DFT results

Formula, Space group, System, Functional, Remark, Result
monoclinic ZrO2, P21/c, "interstitial P, with the pure elements as reservoirs", rev-vdW-DF2 with HSE06 band edges, a lower state may be missing; not checked against measurements, defect formation energy E^f for a mid-gap Fermi level 2.71 eV; ground-state defect charge for EF − EV = Eg/2 3 e
HfZrO4, "P-1, triclinic", "copper dopant on a zirconium site (Cu_Zr), atomically ordered alloy, each species in equilibrium with its pure elemental phase", rev-vdW-DF2 with HSE06 band edges, not checked against measurements, defect formation energy E^f for a mid-gap Fermi level 9.38 eV; ground-state defect charge for EF − EV = Eg/2 -2 e
zinc-blende BAs, -, "cobalt dopant on a boron site (Co_B), atoms exchanged with reservoirs of the pure elements", r²SCAN with HSE06 band edges, not checked against measurements, defect formation energy E^f for a mid-gap Fermi level 1.93 eV; ground-state defect charge for EF − EV = Eg/2 -1 e
2H-MoS2, -, "interstitial nickel atom (Ni_i), atoms exchanged with reservoirs of the pure elements", r²SCAN+rVV10 with HSE06 band edges, a lower state may be missing; not checked against measurements, defect formation energy E^f for a mid-gap Fermi level 0.35 eV; ground-state defect charge for EF − EV = Eg/2 0.00 e
h-BN, "P6_3/mmc, hexagonal", "bismuth dopant on a boron site (Bi_B), atoms exchanged with reservoirs of the pure elements", rev-vdW-DF2 with HSE06 band edges, not converged with the cell's size; not checked against measurements, defect formation energy E^f for a mid-gap Fermi level 7.44 eV; ground-state defect charge for EF − EV = Eg/2 0.00 e
zinc-blende GeSi, -, "fluorine dopant on a germanium site (F_Ge), atoms exchanged with reservoirs of the pure elements", HSE, not checked against measurements, defect formation energy E^f for a mid-gap Fermi level 0.13 eV; ground-state defect charge for EF − EV = Eg/2 -1 e; formation energy E_f of the defect with charge +1 for a Fermi level at the top of the valence band -0.05 eV; formation energy E_f of the defect with charge 0 for a Fermi level at the top of the valence band 0.13 eV; formation energy E_f of the defect with charge -1 for a Fermi level at the top of the valence band 0.68 eV
cubic Y2O3, "Ia-3, cubic", "boron dopant on an oxygen site (B_O), atoms exchanged with reservoirs of the pure elements", r²SCAN with HSE06 band edges, not checked against measurements, defect formation energy E^f for a mid-gap Fermi level 5.98 eV; ground-state defect charge for EF − EV = Eg/2 3 e
GeSi3, "P-4m2, tetragonal", "lanthanum dopant on a silicon site (La_Si), ordered alloy, host site 2g (neighbors: 2 × Si, 2 × Ge, ⟨d⟩ = 2.38 Å), μi = μi(pure element)", HSE, a hybrid suits this metal reservoir poorly; not checked against measurements, defect formation energy E^f for a mid-gap Fermi level 2.30 eV; ground-state defect charge for EF − EV = Eg/2 0.00 e; formation energy E_f of the defect with charge +1 for a Fermi level at the top of the valence band 1.95 eV; formation energy E_f of the defect with charge 0 for a Fermi level at the top of the valence band 2.30 eV; formation energy E_f of the defect with charge -1 for a Fermi level at the top of the valence band 2.80 eV
cuprite Cu2O, -, "interstitial fluorine atom (F_i), atoms exchanged with reservoirs of the pure elements", HSE, a lower state may be missing; not checked against measurements, defect formation energy E^f for a mid-gap Fermi level -1.34 eV; ground-state defect charge for EF − EV = Eg/2 -1 e; formation energy E_f of the defect with charge 0 for a Fermi level at the top of the valence band -1.15 eV; formation energy E_f of the defect with charge -1 for a Fermi level at the top of the valence band -0.33 eV
HfO2, P42/nmc, "La on Hf's site, with the pure elements as reservoirs", rev-vdW-DF2 with HSE06 band edges, not checked against measurements, defect formation energy E^f for a mid-gap Fermi level 1.39 eV; ground-state defect charge for EF − EV = Eg/2 -1 e
ZnO, -, "interstitial nitrogen atom (N_i), atoms exchanged with reservoirs of the pure elements", rev-vdW-DF2 with HSE06 band edges, a lower state may be missing; not checked against measurements, defect formation energy E^f for a mid-gap Fermi level 3.71 eV; ground-state defect charge for EF − EV = Eg/2 1 e
cristobalite-like GeSe2, "I-42d, tetragonal", "interstitial fluorine atom (F_i), atoms exchanged with reservoirs of the pure elements", HSE, a lower state may be missing; not checked against measurements, defect formation energy E^f for a mid-gap Fermi level -1.50 eV; ground-state defect charge for EF − EV = Eg/2 -1 e; formation energy E_f of the defect with charge +1 for a Fermi level at the top of the valence band -2.44 eV; formation energy E_f of the defect with charge -1 for a Fermi level at the top of the valence band -0.26 eV
InAl7N8, Cm, "interstitial P, an ordered alloy, with the pure elements as reservoirs", rev-vdW-DF2 with HSE06 band edges, a lower state may be missing; not checked against measurements, defect formation energy E^f for a mid-gap Fermi level 6.15 eV; ground-state defect charge for EF − EV = Eg/2 0.00 e
zinc-blende GaP, F-43m, "interstitial Cl, with the pure elements as reservoirs", r²SCAN with HSE06 band edges, a lower state may be missing; not checked against measurements, defect formation energy E^f for a mid-gap Fermi level 2.42 eV; ground-state defect charge for EF − EV = Eg/2 1 e
monoclinic As2Se3, "P2_1/c, monoclinic", "chlorine dopant on a selenium site (Cl_Se), at the 4e position coordinated by 2 As atoms, mean bond length 2.41 Å, using elemental reservoirs", HSE, not checked against measurements, defect formation energy E^f for a mid-gap Fermi level 0.20 eV; ground-state defect charge for EF − EV = Eg/2 1 e; formation energy E_f of the defect with charge +1 for a Fermi level at the top of the valence band -0.83 eV; formation energy E_f of the defect with charge 0 for a Fermi level at the top of the valence band 0.25 eV; formation energy E_f of the defect with charge -1 for a Fermi level at the top of the valence band 1.91 eV
Ge, -, "substitutional rhodium dopant (Rh_Ge), atoms exchanged with reservoirs of the pure elements", r²SCAN with HSE06 band edges, an unsure finite-size correction; not checked against measurements, defect formation energy E^f for a mid-gap Fermi level 0.62 eV; ground-state defect charge for EF − EV = Eg/2 0.00 e